{"compound": "isolated Mo adatom on Cu(100) with 25% Al in the top layer", "method": "RPBE", "remark": "the same calculation in r2SCAN+rVV10 missed its lab check on metal adatoms; the added element's arrangement is assumed", "adsorption energy from the free atom (negative if bound) [eV]": -2.331}